Simulation summary

WC run on cubic PbRbI3 (Pm-3m, #221), at the lattice parameters of CsPbI3 finished: theoretical Eg = 1.33 eV
HSE06@PBE run on CsBr (P63/mmc) finished: theoretical Eg = 5.21 eV [expt.: CsBr (CsCl type, Pm-3m): band gap = 7.3 eV (mostly low-temperature values)]
PBE run on CSiO4 (P6_3, #173) finished: theoretical Eg = 6.14 eV
GW (G0W0 from LDA) run on hexagonal MoTe2, ε_[11-20] = +2%, uniaxial finished: theoretical Eg = 1.01 eV [expt.: unstrained MoTe2 (P63/mmc): band gap = 1.0 eV (single crystal, resistivity versus temperature)]